An O atom (bonded to 4 Zn; 3.23 Å from the defect) at an O vacancy (charge +2; the missing O was bonded to 2 In and 2 Zn; nearest metals Zn at 2.1 Å, In at 2.2 Å, In at 2.6 Å, Zn at 2.8 Å and Zn at 3.1 Å) in non-crystalline In–Ga–Zn oxide with [In]:[Ga]:[Zn] = 5:1:6 was studied in r2SCAN meta-GGA (remark: such values missed their lab check; a learned potential made the glass; the sign means little, as η is near 1), where its quadrupole coupling C_Q of ¹⁷O equals -3.23 MHz and its field-gradient asymmetry η equals 1.